Simulation summary

At the r²SCAN on HSE06 geometries level, the hafnium–hydrogen complex (Hf_Al–Hᵢ) in wurtzite AlN [P6₃mc] (charge -1, spin 1/2, about C1 symmetry, nucleus: Al with 4 N at 1.87 to 1.90 Å, 5.25 Å from the atom with the most spin) (remark: rough, as it's sensitive to the k-mesh; the isotropic part lacks core polarization) shows a ²⁷Al isotropic hyperfine coupling constant of 34.3 MHz and a b(²⁷Al) = (A∥ − A_iso)/2 of 1.24 MHz.
At the PBEsol on HSE06 geometries level, Ge on Al's site next to Hf on Al's site in alpha-Al2O3 [R-3c] (charge +1, spin 1/2, about C3 symmetry, nucleus: Al with 6 O at 1.83 to 2.05 Å, 2.92 Å from the atom with the most spin, mean of 3 alike) (remark: this charge is never the stable one; the isotropic part lacks core polarization) shows a ²⁷Al isotropic hyperfine coupling constant of -4.05 MHz and a b(²⁷Al) = (A∥ − A_iso)/2 of 0.45 MHz.